Calculated properties

At the harmonic phonons in HSE06 (as a correction to r2SCAN's) level, LiMoS2 (P-1) shows a per-axis RMS thermal displacement of Li atoms at 298 K from HSE06 of 0.133 Å and a Li phonon band center from HSE06 of 277 cm⁻¹.
According to harmonic phonons in HSE06 (as a correction to r2SCAN's), Li8PbO6 (No. 148) has a per-axis RMS thermal displacement of Li atoms at 298 K from HSE06 of 0.114 Å and a Li phonon band center from HSE06 of 425 cm⁻¹.
According to harmonic phonons in HSE06 (as a correction to r2SCAN's), Li2SiS3 (Cmc21) has a per-axis RMS thermal displacement of Li atoms at 298 K from HSE06 of 0.154 Å and a Li phonon band center from HSE06 of 312 cm⁻¹.
According to harmonic phonons in HSE06 (as a correction to r2SCAN's), Li2PdO3 (No. 12) has a per-axis RMS thermal displacement of Li atoms at 298 K from HSE06 of 0.126 Å and a Li phonon band center from HSE06 of 323 cm⁻¹.